amorphous hydrogenated carbon (a-C:H) containing 36 at.% hydrogen (C$_{96}$H$_{54}$ model), reaction C=C + HBr → C(Br)-CH of one molecule with one C=C bond, at one 1.34 Å bond picked as typical, with the attacked C bonded to 1 H and 2 C, and the double bond's other C to 3 C at angles of 113° and 127° to the bond | rev-vdW-DF2 on r2SCAN+rVV10 geometries (remark: barely checked against measurements; the glass is a bond-switching model; probably about 0.2 eV too low, to judge by coupled cluster on molecules; the highest of 2 saddles) | transition-state energy (relative to the free gas and the empty glass): 1.62 eV